Simulation summary

We ran PBEsol on sodium tin molybdenum nitride (Na2SnMoN4) in I-4 and found that its formation energy from the elements is -0.26 eV/atom.
We ran PET-OMat-S (machine-learned potential) on Sc4RhCo2Mg intermetallic in R-3m and found that its formation energy from the elements is -0.39 eV/atom.